Q: What does r2SCAN+U give for Ni2MoO6 in Pbcn, orthorhombic?
A: The maximum on-site magnetic moment is 1.66 μB, the saturation magnetization is 0.00 T and the energy advantage of parallel spin alignment over the best alternative arrangement is -1 meV per magnetic atom.

Task: estimate the r2SCAN+rVV10 result for antimony sulfide bromide (SbSBr) in Pnma, orthorhombic.
Answer: net spin moment 0.00 Bohr magnetons per atom

Q: What does r2SCAN+U give for MnTi3GeO10 in C2/m, monoclinic?
A: The E_f is -2.69 eV atom⁻¹.

Q: What does derived from HSE06, and from the study of self-trapping (r2SCAN, with the carrier's self-interaction removed), with any spin-orbit correction give for Mg5Zn14ScO(OH)20F19 in P1, triclinic?
A: The computed conduction band minimum relative to the small hole polaron level, with any spin-orbit correction to Eg is 2.45 eV.

Q: What does r2SCAN meta-GGA give for ZrAl2Ge(112) surface in Pmma, orthorhombic?
A: The WF is 4.08 eV.

Q: What does HSE06 hybrid DFT give for LiInSiO4 in Pnma, orthorhombic?
A: The E_f is -2.35 eV atom⁻¹.

Q: What does DFT (PBEsol) give for AlTi2TaN4 in P63/mmc?
A: The modulus of rigidity is 170 GPa and the tensile modulus is 430 GPa.

Q: What does HSE06+D3 give for Al2GeTe in I-42d, tetragonal?
A: The mean atomic volume is 25.7 Å^3/atom.

Task: estimate the r2SCAN meta-GGA result for BaSr2Nb6F20 in Cc, monoclinic.
Answer: E_f -3.33 eV atom⁻¹

Task: estimate the r2SCAN meta-GGA result for TmAl2Ge2(102) surface in P4/nmm, tetragonal (remark: perhaps lowered by a distortion).
Answer: surface energy per unit area 0.52 J m-2

Task: estimate the r2SCAN+rVV10 result for YZrBi in I4/mmm, tetragonal.
Answer: bulk modulus B 80 GPa

Task: estimate the r2SCAN meta-GGA result for Ni4GeAs in P2_1/m, monoclinic.
Answer: E_f -0.22 eV atom⁻¹

Q: What does r2SCAN meta-GGA give for Tc23Ni6Pd15 in Pm, monoclinic?
A: The modulus of rigidity is 98 GPa and the tensile modulus is 260 GPa.

Task: estimate the HSE06 hybrid DFT result for Ba2GaTaO6 in P-3m1, trigonal.
Answer: computed minimum direct energy gap 5.28 eV and computed E_gap with SO coupling 5.25 eV

Task: estimate the r2SCAN meta-GGA result for Zr5Ge4 in P2_1/c, monoclinic.
Answer: mean atomic volume 19.3 Å^3/atom

Q: What does r2SCAN meta-GGA give for CuZn2Al in R3m (no spin)?
A: The E_f is -0.04 eV atom⁻¹.